Computed values

RhTlFr2F6 in Fm-3m, no. 225 was studied in HSE06, where its calculated bandgap equals 4.32 eV.

Pd3Ni7 in C2/m, no. 12 was studied in HSE06, where its calculated bandgap equals 0.00 eV.

Within r2SCAN, Al5Pd4Mn in P4/mmm, no. 123 is found to have a calculated bandgap of 0.00 eV.

Au2La3Sb3 in P6_3/mmc, no. 194 was studied in r²SCAN+rVV10, where its calculated bandgap equals 0.00 eV.

TaTiSe in P4/nmm, no. 129 was studied in HSE06, where its calculated bandgap equals 0.00 eV.

Within HSE06, BaAgTaSe4 in P21/m is found to have a calculated bandgap of 2.39 eV.

Fr2ErAgBr6 in Fm-3m was studied in HSE06 (remark: 4f levels left out), where its calculated bandgap equals 4.46 eV.

Ta2P5 in Pnma was studied in HSE06, where its calculated bandgap equals 0.00 eV.